According to DFT (LDA), LiRhIn₂ (space group Fm3̄m, cubic) has an E_f of -0.47 eV/atom.
At the DFT (PBEsol) level, a freestanding sheet of ZrTiTe₄ (-1.5% biaxial strain in its plane) shows an E_vac − EF of 4.85 eV.
According to optB88-vdW, Mg₃SSe₂ (space group I4̄m2, tetragonal) has a volume of 25.8 Å³/atom.
According to DFT (PBE), RuRh (space group P6̄m2, hexagonal) has an E_f of 0.03 eV/atom.
At the DFT (PBEsol) level, HfZrSnSiO₈ (space group Pmmm, orthorhombic) (+4.5% shear strain between [010] and [100]) shows a theoretical Eg^dir of 1.619 eV.
According to GFN1-xTB (tight binding), Si2GeSn (space group Pmm2) (+3% uniaxial strain along [001]) has a volume of 24.8 Å³/atom.
At the PET-OMat-S (machine-learned potential) level, InSn (space group P6₃/mmc, hexagonal) (remark: doubtful: it relaxed to a cell whose proportions differ from the given one's by over 8%) shows a modulus of rigidity (Hill average) of 12.97 GPa, a Young's modulus (Voigt–Reuss–Hill average) of 35.16 GPa, an elastic tensor component C11 of 48.64 GPa, an elastic tensor component C12 of 29.94 GPa, an elastic tensor component C13 of 36.36 GPa and an elastic tensor component C33 of 74.80 GPa.
According to DFT (PBE), kesterite-type Cu₂NiSnSe₄ (+0.5% biaxial strain in the (110) plane) has an electronic DOS in a window of about ±0.2 eV centered on the Fermi energy of 0.729 states/eV per atom.
At the LAK level, NbTi₃O₈ (space group Pmm2, orthorhombic) (+4.5% biaxial strain in the (100) plane) shows a theoretical E_gap of 0.00 eV.
At the PBE+D3(BJ) level, Ga₄TeSeS₂ (space group P3m1, trigonal) (remark: without LO-TO splitting) shows a highest Γ-point phonon frequency of 328 cm-1.
According to DFT (PBE), AgHgH₃ (space group Pm3̄m, cubic) has a theoretical E_gap of 0.00 eV.
According to WC, Mo₅B₂Si (space group I4/mcm, tetragonal) (remark: doubtful: it includes the strain energy of another functional's geometry) has an E_f of -0.44 eV/atom.
According to SevenNet-0 (machine-learned potential), In₅Ga₂PAs₆ (space group R3m, rhombohedral) (+0.75% biaxial strain in the (0001) plane) has an energy relative to the unstrained structure of 0.876 meV per atom and a mean in-plane stress σ∥ (positive = tensile) of 0.663 GPa.
According to Stillinger-Weber (force field), Zn₂SSe (space group R3m, rhombohedral) has a bulk elastic modulus of 84 GPa.
According to HSE06@PBE, In₂GaAlO₆ (space group P6̄m2, hexagonal) (+3% biaxial strain in the (11-20) plane, other dimensions held) has a theoretical E_gap of 2.65 eV.
At the DFT (PBEsol) level, CrO₂ (space group P4₂/mnm, tetragonal) (on the lattice of MoO2) (remark: doubtful) shows an electronic DOS in a window of about ±0.2 eV centered on the Fermi energy of 0.248 states/eV per atom and an electron spin polarization in an energy window around EF of 100 %.